First-principles data

[PBE] BiRuO₃ in R3c, -1.2% biaxial strain in the (0001) plane: volume = 12.3 Å³/atom
[PBEsol] HfVO₄ in Pmn2₁: volume = 12.3 Å³/atom
[PBEsol] Ru₅Si₃ in Pbam, +1.6% biaxial strain in the (001) plane: volume = 13.0 Å³/atom
[PET-OMat-S (machine-learned potential)] ordered Hg₀.₂Zn₀.₈S in R3m: volume = 21.4 Å³/atom